First-principles data

Calculations on a-Ge20Te74Se6 (at.%) with r²SCAN+rVV10 (remark: a learned potential made the glass; this method failed its lab check; its conductivities tend to be low) yield an Allen–Feldman thermal conductivity κAF at room temperature of 0.123 W/m-K and a coefficient of thermal diffusivity at room temperature of 0.109 mm²/s.
Calculations on a-La0.8Mg0.12Sr0.08O1.278N0.082 with r²SCAN+rVV10 (remark: a learned potential made the glass; this method failed its lab check; its conductivities tend to be low) yield an Allen–Feldman thermal conductivity κAF at room temperature of 0.711 W/m-K and a coefficient of thermal diffusivity at room temperature of 0.346 mm²/s.
With r²SCAN+rVV10, we obtain for a-(Lu2O3)0.5(Ta2O5)0.5 (remark: a learned potential made the glass; this method failed its lab check; its conductivities tend to be low) an Allen–Feldman thermal conductivity κAF at room temperature of 0.667 W/m-K and a coefficient of thermal diffusivity at room temperature of 0.286 mm²/s.
Calculations on a-(HfO2)0.795(Nb2O5)0.205 with r²SCAN+rVV10 (remark: a learned potential made the glass; this method failed its lab check; its conductivities tend to be low) yield an Allen–Feldman thermal conductivity κAF at room temperature of 0.797 W/m-K and a coefficient of thermal diffusivity at room temperature of 0.333 mm²/s.
Calculations on amorphous Bi68Pb32 oxide with r²SCAN+rVV10 (remark: a learned potential made the glass; the cells have voids; this method failed its lab check; its conductivities tend to be low) yield an Allen–Feldman thermal conductivity κAF at room temperature of 0.370 W/m-K and a coefficient of thermal diffusivity at room temperature of 0.211 mm²/s.
Calculations on amorphous In74Hf21Sn5 oxide with r²SCAN+rVV10 (remark: a learned potential made the glass; this method failed its lab check; its conductivities tend to be low) yield an Allen–Feldman thermal conductivity κAF at room temperature of 0.797 W/m-K and a coefficient of thermal diffusivity at room temperature of 0.323 mm²/s.
Calculations on a-(HfO2)0.497(SiO2)0.422(La2O3)0.081 with r²SCAN+rVV10 (remark: a learned potential made the glass; this method failed its lab check; its conductivities tend to be low) yield an Allen–Feldman thermal conductivity κAF at room temperature of 0.598 W/m-K and a coefficient of thermal diffusivity at room temperature of 0.281 mm²/s.
With r²SCAN+rVV10, we obtain for a-Sn8Se92 (at.%) (remark: a learned potential made the glass; this method failed its lab check; its conductivities tend to be low) an Allen–Feldman thermal conductivity κAF at room temperature of 0.132 W/m-K and a coefficient of thermal diffusivity at room temperature of 0.104 mm²/s.
Calculations on a-Al0.65Si0.35O1.117N0.372 with r²SCAN+rVV10 (remark: a learned potential made the glass; this method failed its lab check; its conductivities tend to be low) yield an Allen–Feldman thermal conductivity κAF at room temperature of 1.31 W/m-K and a coefficient of thermal diffusivity at room temperature of 0.586 mm²/s.
With r²SCAN+rVV10, we obtain for a-Hf0.91Zr0.09O0.878N0.748 (remark: a learned potential made the glass; this method failed its lab check; its conductivities tend to be low) an Allen–Feldman thermal conductivity κAF at room temperature of 0.823 W/m-K and a coefficient of thermal diffusivity at room temperature of 0.338 mm²/s.
Calculations on a-P5Te25Se70 (at.%) with r²SCAN+rVV10 (remark: a learned potential made the glass; this method failed its lab check; its conductivities tend to be low) yield an Allen–Feldman thermal conductivity κAF at room temperature of 0.136 W/m-K and a coefficient of thermal diffusivity at room temperature of 0.109 mm²/s.
Calculations on amorphous B58N29C8H5 at 2.771 g/cm³ with r²SCAN+rVV10 (remark: a learned potential made the glass; this method failed its lab check; its conductivities tend to be low) yield an Allen–Feldman thermal conductivity κAF at room temperature of 1.91 W/m-K and a coefficient of thermal diffusivity at room temperature of 0.772 mm²/s.
With r²SCAN+rVV10, we obtain for a-Ge21Te79 (at.%) (remark: a learned potential made the glass; this method failed its lab check; its conductivities tend to be low) an Allen–Feldman thermal conductivity κAF at room temperature of 0.129 W/m-K and a coefficient of thermal diffusivity at room temperature of 0.112 mm²/s.
With r²SCAN+rVV10, we obtain for a-Ge32As13Se55 (at.%) (remark: a learned potential made the glass; this method failed its lab check; its conductivities tend to be low) an Allen–Feldman thermal conductivity κAF at room temperature of 0.162 W/m-K and a coefficient of thermal diffusivity at room temperature of 0.117 mm²/s.
Calculations on a-(Nb2O5)0.156(TeO2)0.844 with r²SCAN+rVV10 (remark: a learned potential made the glass; this method failed its lab check; its conductivities tend to be low) yield an Allen–Feldman thermal conductivity κAF at room temperature of 0.578 W/m-K and a coefficient of thermal diffusivity at room temperature of 0.275 mm²/s.
Calculations on a-(SiO2)0.69(CaO)0.31 with r²SCAN+rVV10 (remark: a learned potential made the glass; this method failed its lab check; its conductivities tend to be low) yield an Allen–Feldman thermal conductivity κAF at room temperature of 0.814 W/m-K and a coefficient of thermal diffusivity at room temperature of 0.440 mm²/s.
Calculations on a-(ZrO2)0.773(Al2O3)0.227 with r²SCAN+rVV10 (remark: a learned potential made the glass; this method failed its lab check; its conductivities tend to be low) yield an Allen–Feldman thermal conductivity κAF at room temperature of 1.08 W/m-K and a coefficient of thermal diffusivity at room temperature of 0.434 mm²/s.
Calculations on amorphous In₁₆.₆Sn₁₁.₂Si₆.₁Ge₂.₂O₆₃.₉ with r²SCAN+rVV10 (remark: a learned potential made the glass; this method failed its lab check; its conductivities tend to be low) yield an Allen–Feldman thermal conductivity κAF at room temperature of 0.659 W/m-K and a coefficient of thermal diffusivity at room temperature of 0.282 mm²/s.
Calculations on a-C89H11 (density 2.505 g/cm³) with r²SCAN+rVV10 (remark: a learned potential made the glass; this method failed its lab check; its conductivities tend to be low) yield an Allen–Feldman thermal conductivity κAF at room temperature of 1.88 W/m-K and a coefficient of thermal diffusivity at room temperature of 0.995 mm²/s.
Calculations on amorphous Hf39Zr27La26Al8 oxynitride with 42% N with r²SCAN+rVV10 (remark: a learned potential made the glass; this method failed its lab check; its conductivities tend to be low) yield an Allen–Feldman thermal conductivity κAF at room temperature of 0.741 W/m-K and a coefficient of thermal diffusivity at room temperature of 0.333 mm²/s.
Calculations on a-Si0.95Al0.05O0.79N0.79 with r²SCAN+rVV10 (remark: a learned potential made the glass; this method failed its lab check; its conductivities tend to be low) yield an Allen–Feldman thermal conductivity κAF at room temperature of 1.17 W/m-K and a coefficient of thermal diffusivity at room temperature of 0.591 mm²/s.
Calculations on amorphous C52Si36H12 at 2.365 g/cm³ with r²SCAN+rVV10 (remark: a learned potential made the glass; this method failed its lab check; its conductivities tend to be low) yield an Allen–Feldman thermal conductivity κAF at room temperature of 1.05 W/m-K and a coefficient of thermal diffusivity at room temperature of 0.552 mm²/s.
With r²SCAN+rVV10, we obtain for a-(HfO2)0.88(MgO)0.12 (remark: a learned potential made the glass; this method failed its lab check; its conductivities tend to be low) an Allen–Feldman thermal conductivity κAF at room temperature of 0.829 W/m-K and a coefficient of thermal diffusivity at room temperature of 0.324 mm²/s.
Calculations on amorphous Hf95Al5 oxide with r²SCAN+rVV10 (remark: a learned potential made the glass; this method failed its lab check; its conductivities tend to be low) yield an Allen–Feldman thermal conductivity κAF at room temperature of 0.838 W/m-K and a coefficient of thermal diffusivity at room temperature of 0.331 mm²/s.
With r²SCAN+rVV10, we obtain for a-(In2O3)0.344(Ga2O3)0.219(ZnO)0.438 (remark: a learned potential made the glass; this method failed its lab check; its conductivities tend to be low) an Allen–Feldman thermal conductivity κAF at room temperature of 0.793 W/m-K and a coefficient of thermal diffusivity at room temperature of 0.308 mm²/s.
Calculations on a-Si0.95Al0.05O1.34N0.423 with r²SCAN+rVV10 (remark: a learned potential made the glass; this method failed its lab check; its conductivities tend to be low) yield an Allen–Feldman thermal conductivity κAF at room temperature of 1.00 W/m-K and a coefficient of thermal diffusivity at room temperature of 0.555 mm²/s.
With r²SCAN+rVV10, we obtain for a-(In2O3)0.389(SiO2)0.347(SnO2)0.153(ZnO)0.111 (remark: a learned potential made the glass; this method failed its lab check; its conductivities tend to be low) an Allen–Feldman thermal conductivity κAF at room temperature of 0.647 W/m-K and a coefficient of thermal diffusivity at room temperature of 0.277 mm²/s.
Calculations on a-Si0.51Al0.49O1.457N0.199 with r²SCAN+rVV10 (remark: a learned potential made the glass; this method failed its lab check; its conductivities tend to be low) yield an Allen–Feldman thermal conductivity κAF at room temperature of 1.10 W/m-K and a coefficient of thermal diffusivity at room temperature of 0.533 mm²/s.
Calculations on amorphous Sb33Te35Se32 with r²SCAN+rVV10 (remark: a learned potential made the glass; this method failed its lab check; its conductivities tend to be low) yield an Allen–Feldman thermal conductivity κAF at room temperature of 0.171 W/m-K and a coefficient of thermal diffusivity at room temperature of 0.139 mm²/s.
With r²SCAN+rVV10, we obtain for a-Hf0.5Lu0.39Si0.11O1.475N0.22 (remark: a learned potential made the glass; this method failed its lab check; its conductivities tend to be low) an Allen–Feldman thermal conductivity κAF at room temperature of 0.725 W/m-K and a coefficient of thermal diffusivity at room temperature of 0.299 mm²/s.
With r²SCAN+rVV10, we obtain for a-Ge38As32S30 (at.%) (remark: a learned potential made the glass; this method failed its lab check; its conductivities tend to be low) an Allen–Feldman thermal conductivity κAF at room temperature of 0.236 W/m-K and a coefficient of thermal diffusivity at room temperature of 0.148 mm²/s.
Calculations on amorphous Al77Ti14Hf9 oxide with r²SCAN+rVV10 (remark: a learned potential made the glass; this method failed its lab check; its conductivities tend to be low) yield an Allen–Feldman thermal conductivity κAF at room temperature of 1.30 W/m-K and a coefficient of thermal diffusivity at room temperature of 0.508 mm²/s.